DFT results

We ran DFT (LDA) on a Pd dopant on a Ge site in cubic Cr3Ge [Pm-3n, No. 223] (25% Pd) and found that its density of electronic states g(E) within roughly 0.4 eV on either side of the Fermi level is 0.814 states/eV per atom. When tetragonal Ca2CoC [I-42d, No. 122] is calculated with DFT-r2SCAN, the density of electronic states g(E) within roughly 0.4 eV on either side of the Fermi level is 0.584 states/eV per atom. When Y substituting for Nb in NbWV2S8 [P3m1] (1 in 4) is calculated with r2SCAN+D3(BJ), the density of electronic states g(E) within roughly 0.4 eV on either side of the Fermi level is 0.275 states/eV per atom, the spin polarisation near the Fermi level is -20.43 %, the total spin moment per cell is 7.761 μ_B and the highest spin moment of any atom is 1.005 μ_B. When Ru substituting for Ir in Sc2Ir [Fd-3m] (1 in 8) is calculated with DFT-HSE06, the density of electronic states g(E) within roughly 0.4 eV on either side of the Fermi level is 0.658 states/eV per atom.